Simulation summary

HSE06-D3(BJ) predicts that the band of the Si-O stretch of OH bonded to Si (mixed with the bend of OH bonded to Si; motion of the slab's own bonds; the lower in wavenumber of 2 such; one mode per cell) at the reacting site after the step O-HfCl3* + H2O2 → O-HfCl2(OOH)* + HCl (earlier: HfCl4 binds at O-H and loses Cl as HCl) on α-cristobalite SiO2(101) with 4.9 single silanols per nm² (1.6 nm² cell) (remark: the product may have lower forms) has an average interatomic distance in the bonds that stretch of 1.622 Å.